Calculated properties

Within LAK on r²SCAN geometries, an O atom (bonded to 4 In; 2.82 Å from the defect) at an O vacancy holding one H (charge -1; as H on metal; the missing O was bonded to 4 In; nearest metals In at 1.7 Å, In at 1.9 Å, In at 2.6 Å, In at 2.6 Å and In at 4.0 Å) in amorphous In-Ga-Zn oxide (In:Ga:Zn = 10:1:1) (remark: such values missed their lab check; a learned potential made the glass; it may ionize in a larger cell; metals trap two of the electrons, and in HSE06 such forms are almost never as stable as charge +1) is found to have a ¹⁷O C_Q of 2.66 MHz.
Within ωB97M-V/SMD//B3LYP-D4, the aqueous oxidation of the Si-H bond of Si(OSiH3)2(SiH3)-H (a cluster model of silicon's native oxide) by H2O2 with NH3 (nonconcerted oxidation, 3 additional explicit H₂O, 1 M preformed etchant complex) (remark: this method missed its lab check; probably too high, as this functional overestimates saddles with a long O-O bond) is found to have a ΔG‡ at 25 °C (maximum rise in G from the reactants or any prior minimum) of 82.8 kJ/mol and a log10(k_Eyring/s⁻¹) per bond at 25 °C with 1 mol/L pre-associated etchant of -1.7.
Within PBEsol on HSE06 geometries, the Mg-H pair (Mg(B)–H(i)) in h-boron nitride [P63/mmc] (at the measured lattice, charge -1, spin 1/2, about Cs symmetry, nucleus: N with 2 B at 1.39 to 1.40 Å and 1 Mg at 1.95 Å, 3.97 Å from the atom with the most spin, mean of 2 alike) (remark: this charge is never the stable one) is found to have a ¹⁴N Fermi contact hyperfine constant of 0.88 MHz, an axial part b of the ¹⁴N hyperfine interaction (A∥ = a_iso + 2b) of 0.17 MHz, a ¹⁴N NQCC of -2.73 MHz and a ∫(ρ↑ − ρ↓) dV over the atom's Voronoi cell of 0.002 electrons.
Within HSE06 (partly with r²SCAN force constants) + T-matrix and Boltzmann transport, Ga at the C position in 3C-carborundum (charge state +1, 2 unpaired electrons, free-carrier scattering neglected, defect concentration 1 × 10²⁰ cm⁻³) (remark: the same calculation in r2SCAN missed its lab check on dopants that give free carriers; the defect's scattering is probably a little low; leaves out scattering by the defect's spin or reorientation; rough, as its electronic state depends on the k-points) is found to have an avg. phonon-defect scattering rate (ΔIFC only, f = 2 THz) of 0.88 ns⁻¹, an avg. phonon-defect scattering rate (ΔIFC only, f = 3 THz) of 6.1 ns⁻¹, an avg. phonon-defect scattering rate (ΔIFC only, f = 4 THz) of 33 ns⁻¹, an avg. phonon-defect scattering rate (ΔIFC only, f = 6 THz) of 300 ns⁻¹, an avg. phonon-defect scattering rate (ΔIFC only, f = 8 THz) of 250 ns⁻¹ and an avg. phonon-defect scattering rate (ΔIFC only, f = 12 THz) of 130 ns⁻¹.
An O atom (in O4Ru; bonded to Ru, and to Si of the surface; O-Ru 2.04 Å, O-surface Si 1.60 Å; one of 2 alike) of reacted RuO4 (inserted into a surface Si-Si bond) on Si(100)-p(2×2) (clean, buckled dimers) (θ = 0.85 nm⁻²) was studied in HSE06 ΔSCF on r²SCAN+rVV10 geometries (remark: not checked against measurements; other products may be lower), where its EB(O 1s) − EB(O 1s, O bonded to Ru in RuO4 gas) equals -4.62 eV.
Within r²SCAN+rVV10, a single Cr adatom at a close-packed step of Au(100) is found to have an adatom energy at the step bottom relative to the terrace of -0.302 eV.
Within DFT-r2SCAN, the Si-Zn pair (Si(Ga)–Zn(Ga)) in wurtzite gallium mononitride [P63mc] (charge 0, atom: Zn with 4 N at 2.00 to 2.10 Å, part of the defect) is found to have a ground-state q_Bader(Zn) of 1.10 e.
Within DFT-HSE06, Bi on Al's site in rhombohedral LaAlO3 [R-3c] (in its lowest form at each charge) (remark: not checked against measurements) is found to have a trap level Et − Ev (0/2+) of 2.98 eV.
Within r²SCAN ΔSCF on HSE06 geometries, a Ga atom (bonded to 1 H at 1.83 Å and 4 N at 1.97 to 2.02 Å; bonded to the added H; 3.5 Å into the GaN from the interface at the Ga face (0001) of GaN) at interstitial H (charge -1; 2.9 Å into the GaN from the interface at the Ga face (0001) of GaN) in a stack of pseudomorphic Al0.25Ga0.75N/GaN(0001) (remark: atoms' shifts narrowly missed their lab check; one small model of the interface; the alloy is an ordered stand-in) is found to have a Ga 2p binding energy shift with respect to the same atom without the defect of -0.70 eV.
Within HSE06//r²SCAN+rVV10, the reaction H(g) → H(surface) on H-adsorbed rutile SnO2(110), 1.6 H nm⁻², from the bare surface (surface unit cell of 1.29 nm²) (remark: not checked against measurements; electrons probably enter the slab's conduction band, so it's sensitive to the cell and method; sensitive to the slab's thickness) is found to have a mean differential reaction energy over the range from zero to this coverage of -3.26 eV.
Within r²SCAN + T-matrix and Boltzmann transport, Se on N's site in beta-Si3N4 [P63/m] (2c (on the threefold axis) N site, charge -1, no free-carrier scattering, 1e20 defects/cm³) (remark: this method missed its lab check on dopants that give free carriers; the defect's scattering is probably a little low; this method makes the pure crystal's conductivity far too high) is found to have an average phonon-defect scattering rate at 2 THz of 1.7 ns⁻¹, an average phonon-defect scattering rate at 3 THz of 24 ns⁻¹, an average phonon-defect scattering rate at 4 THz of 200 ns⁻¹, an average phonon-defect scattering rate at 6 THz of 180 ns⁻¹, an average phonon-defect scattering rate at 8 THz of 170 ns⁻¹ and an average phonon-defect scattering rate at 12 THz of 160 ns⁻¹.
A surface Hf atom (bonded to 6 O and H; 1.6 Å below the adsorbate-free surface's top heavy atom; one of 2 alike) beside intact adsorbed BH3 on hydroxylated monoclinic HfO2(-111), with 2.3 terminal OH and 2.3 bridging OH per nm² (coverage 0.76 per nm²) was studied in r²SCAN+rVV10, where its smallest bonded Hf–O distance equals 2.01 Å, its longest Hf-O bond distance equals 2.31 Å and its length of the Hf–H bond equals 2.23 Å.
one excess Ti atom in hydrogenated a-SiCN at 21 at.% H (mean over the most stable site of each cell) was studied in DFT-r2SCAN (remark: not checked against measurements; the glass is a bond-switching model; the guest binds to a flaw of the glass in some cells; inside a band), where its trap level Et − Ev (2+/4+) equals -0.66 eV.
The reaction CoCp(CO)2 → Co(C5H5)(CO)* + CO* (dissociative adsorption) on bare Cu(110) (1.08 nm² cell) was studied in RPBE//r²SCAN+rVV10 (remark: not checked against measurements), where its energy of the product relative to the separated reactants equals 0.16 eV and its reaction energy for the lowest-energy site found, from separated reactants to product equals -0.08 eV.
bulk AlN (P63mc) in which carbon occupies 2.78% of the aluminum positions (impurity density 1.3×10²¹ cm⁻³) (neutral dopants repeated periodically, r2SCAN lattice constants of the undoped host, site symmetry m (Cs), SOC neglected) was studied in TASK on r²SCAN geometries (remark: not checked against measurements), where its calculated C p in-gap level position (majority spin, mean) relative to the valence band maximum equals 2.99 eV, its calculated lower edge of the majority-spin C p in-gap level relative to the valence band maximum equals 2.93 eV, its calculated maximum energy of the majority-spin C p-derived gap states above the VBM equals 3.03 eV, its majority-spin C p gap-state occupancy equals 100 % and its C character of the majority-spin C p level in the band gap equals 51 %.
The Cl-La pair (Cl(O)–La(Al)) in alpha-aluminum(III) oxide (charge +1, atom: Cl with 3 Al at 2.14 to 2.24 Å, 1 La at 2.66 Å and 7 O at 2.68 to 2.76 Å, part of the defect) was studied in r²SCAN ΔSCF (remark: such values missed their lab check, which had only other elements), where its Cl 2p core-level shift with respect to Cl_O in the +1 charge state equals -0.40 eV, its initial-state contribution to the Cl 2p core-level shift relative to substitutional Cl on the O site in charge state +1 equals -0.34 eV and its final-state relaxation contribution to the Cl 2p BE shift (reference: Cl on the O sublattice at charge +1) equals -0.06 eV.
Within LAK on r²SCAN geometries, a Ga atom (bonded to 4 O; 3.67 Å from the defect) at an O vacancy (charge 0; the missing O was bonded to 1 In, 1 Ga and 1 Zn; nearest metals Ga at 1.7 Å, Zn at 1.8 Å, Zn at 2.6 Å, In at 2.9 Å and Ga at 3.7 Å) in In-Ga-Zn oxide (amorphous, 2:1:2 metal atomic ratio) (remark: such values missed their lab check; a learned potential made the glass) is found to have a quadrupole interaction constant C_Q of the ⁷¹Ga nucleus of 17.7 MHz.
Within optB88-vdW//rev-vdW-DF2, the reaction AlH(CH3)2* → Al(CH3)2* + H* on Al-terminated RuAl(100) precovered with 1.9 dmbd per nm² (1.61 nm² cell, dmbd: 2,3-dimethylbutadiene) (remark: the same calculation in rev-vdW-DF2 missed its lab check on clean surfaces' barriers) is found to have an energy barrier for the surface reaction from the adsorbed initial state of 1.34 eV and a transition-state energy referenced to the vapour-phase reactant of -0.46 eV.
Br/Al3Ta(110) (adatom, Al-terminated surface, preadsorbed Ta at 17.9 nm⁻²) (1.4 nm² surface supercell) was studied in optB88-vdW//rev-vdW-DF2 (remark: the same calculation in rev-vdW-DF2 missed its lab check on clean surfaces), where its E_ads (negative if bound) equals -4.70 eV and its E_ads − E_ads(clean surface), positive if weaker equals -1.27 eV.
Within DFT-r2SCAN, an O atom (of a hydroxyl; neighbours Zn at 2.00 Å (which has 4 O), Zn at 2.08 Å (4 O), Zn at 2.10 Å (4 O); H at 0.972 Å; 0.97 Å from the defect) at interstitial H (charge -1; as a hydroxyl; nearest metals In at 2.5 Å, Zn at 2.5 Å, Zn at 2.6 Å, Zn at 2.6 Å and Zn at 2.7 Å) in amorphous In-Zn oxide (In:Zn = 1:3) (remark: such values missed their lab check; a learned potential made the glass; it may ionize in a larger cell; metals trap two of the electrons, and in HSE06 such forms are almost never as stable as charge +1; includes a lasting rearrangement of the glass) is found to have a ¹⁷O C_Q of -5.88 MHz and a quadrupolar asymmetry parameter ηQ of 0.31.
gaseous SeMe(SMe) (name: (methanethiolato)(methyl)selenium) was studied in G0W0@ωB97X-D3(BJ)//ωB97X-D3(BJ), where its vertical ionization energy from occupied level 7 (counted from the HOMO, degenerate levels as one) equals 15.2 eV and its vertical ionization energy from occupied level 8 (counted from the HOMO, degenerate levels as one) equals 19.0 eV.
Within HSE06 ΔSCF on r²SCAN geometries, an O atom (neighbours In at 2.12 Å (which has 5 O), In at 2.15 Å (5 O), In at 2.21 Å (5 O), In at 2.58 Å (7 O)) in amorphous In-Ga-O with In:Ga = 3:1 (pristine, quenched model 5) (remark: not checked against measurements; a learned potential made the glass) is found to have an O 1s core-level binding energy shift relative to the O average in the defect-free film of -0.58 eV.
Within DFT-r2SCAN, an In atom (neighbours O at 2.11, 2.15, 2.18, 2.21 and 2.36 Å; H at 1.84 Å; nearest metal Ga at 3.14 Å; 1.84 Å from the defect) at an O vacancy with one H 3.6 Å away (charge -1; as H on metal; the missing O was bonded to 3 In; the metals nearest to the vacant site are Ga at 1.7 Å, In at 1.7 Å, In at 2.3 Å, In at 3.1 Å and In at 3.1 Å) in amorphous In-Ga-Zn oxide (In:Ga:Zn = 3:1:1) (remark: not checked against measurements; a learned potential made the glass; it may ionize in a larger cell; metals trap two of the electrons, and in HSE06 such forms are almost never as stable as charge +1; without the cell's charged background, about 0.2 eV higher per unit of positive charge; with the core hole its sign may differ) is found to have an In 1s binding energy shift in the initial-state approximation, relative to the In mean in the pristine film of 0.08 eV and an In 1s binding energy shift in the initial-state approximation, relative to the same atom without the defect of 0.29 eV.
A Ga atom (bonded to 5 O; 3.93 Å from the defect) at an O vacancy (charge 0; the missing O was bonded to 1 In, 2 Ga and 1 Zn; nearest metals In at 1.6 Å, Ga at 1.7 Å, Ga at 2.3 Å, Zn at 2.8 Å and Ga at 3.4 Å) in In-Ga-Zn oxide (amorphous, 2:3:1 metal atomic ratio) was studied in DFT-r2SCAN (remark: not checked against measurements; a learned potential made the glass; with the core hole its sign may differ), where its Ga 1s binding energy shift in the initial-state approximation, relative to the Ga mean in the pristine film equals -0.45 eV and its Ga 1s binding energy shift in the initial-state approximation, relative to the same atom without the defect equals 0.07 eV.
TaF5* + H* → TaF4* + HF* at the Si-terminated (10-12) facet of TaSi2 with 13.8 H per nm² already preadsorbed (1.53 nm² surface supercell) was studied in harmonic transition-state theory on optB88-vdW//rev-vdW-DF2 (remark: the same calculation in rev-vdW-DF2 missed its lab check on clean surfaces' barriers; the surface itself rearranges; the barrier may be too high, as the path starts above the reactants' lowest state; the layer rearranges into a higher form than its reference, and a lower one may exist; the barrier may be too low, as DFT didn't follow the whole path; DFT didn't follow the whole path; may be too fast, as any rise to the separated fragments isn't counted), where its log10 of the forward rate constant in s⁻¹ at 200 °C, per site at unit coverages equals -8.9, its log10 of the forward rate constant in s⁻¹ at 300 °C, per site at unit coverages equals -5.0 and its log10 of the forward rate constant in s⁻¹ at 400 °C, per site at unit coverages equals -2.3.
Ni on W's site beside a vacancy of Se in free-standing monolayer 2H-WSe2 was studied in DFT-HSE06 (remark: a hybrid suits the metal reservoir poorly; not checked against measurements), where its formation energy when neutral (from fcc Ni, bcc W and solid Se) equals 4.94 eV.
Within HISS, Ir at the Ga position in zincblende gallium monophosphide [F-43m] (spin state with total moment 0 μB for defect charge +2 and 1 μB for defect charge +1) (remark: such barriers missed their lab check, and real ones can be far lower) is found to have a classical hole capture barrier at charge +1 from the configuration coordinate diagram of 0.00 eV and a nonradiative hole capture barrier in the Marcus approximation, charge state +1 before capture of 0.00 eV.
Tc at the Si position in alpha-quartz silicon(IV) oxide [P3221] (charge +1, spin 1, about C2 symmetry, nucleus: O with 2 Si at 1.60 to 1.62 Å, 3.98 Å from the atom with the most spin, mean of 2 alike) was studied in DFT-HSE06, where its ¹⁷O HFC principal value Aii (lowest in magnitude) equals -0.01 MHz, its ¹⁷O A-tensor eigenvalue of intermediate magnitude equals 0.07 MHz, its oxygen-17 hyperfine interaction tensor eigenvalue farthest from zero equals -1.23 MHz and its core-polarization contribution to the ¹⁷O isotropic hyperfine coupling constant equals 0.23 MHz.
Within binary-encounter-Bethe (BEB) theory on G0W0 levels//ωB97X-D3(BJ), gaseous Ru(CO)2 (name: dicarbonylruthenium) (remark: not checked against measurements) is found to have a Maxwellian electron-impact ionization rate coefficient at Te = 2 eV of 9.9e-16 m³/s, a Maxwellian electron-impact ionization rate coefficient at Te = 3 eV of 5.3e-15 m³/s, a Maxwellian electron-impact ionization rate coefficient at Te = 5 eV of 2.5e-14 m³/s and a Maxwellian electron-impact ionization rate coefficient at Te = 10 eV of 1e-13 m³/s.
Within DFT-r2SCAN, an O vacancy near the interface of ZrO2/SiO2 on Si(001) (2.3 Å into the amorphous SiO2 from interface 3, the second interface of SiO2 with ZrO2, at a site bonded to 2 Si, Fermi level at the VBM of Si, against O2 molecules) (remark: one site in one model; not converged with the cell's size; not checked against measurements) is found to have a ΔEf, charge state +1 of 6.99 eV.
Within RPBE on rescaled r²SCAN geometries, a free-standing (100) slab, 1.06 nm thick, of TiN (titanium(III) nitride) [Fm-3m] (5-atomic-layer slab, ordered F adsorption on the top side at a coverage of 5.6 × 10¹⁴ atoms/cm², conduction along [001] at 300 K) (remark: not checked against measurements) is found to have a conductance per unit width in the ballistic limit of 13.6 G₀/nm, a ballistic conductance per unit cross-sectional area of 0.985 ×10¹⁵ S/m², a specific ballistic conductance (G/A) divided by its bulk value of 0.897, an electrical conductivity normalized to the bulk value for the same constant relaxation time of 0.784 and a ballistic conductance ratio G/G_clean (same crystallographic direction) of 0.849.
thermal ALD of TiSi2 on Si-terminated C49-TiSi2(021) (axes a < c < b) from Ti(N(CH3)2)2Cl2, then SiH3Cl (doses: 10 Pa for 2 s then 100 Pa for 10 s, with 5 s purges) was studied in a mean-field microkinetic model on r²SCAN+rVV10//rev-vdW-DF2 (worse than guessing on published processes) (remark: this model missed its lab check; growth from the precursor alone may be false; the model has no sink for the precursor's carbon, so any that stays limits growth; some by-products' volatility is assumed; self-limited growth, with solid Si3N4 favoured; the precursor alone deposits more if its residues can form a compound; not yet steady), where its net Si growth per cycle at 400 °C equals 0.43 atoms/nm² and its net Ti growth per cycle at 400 °C equals 0.21 atoms/nm².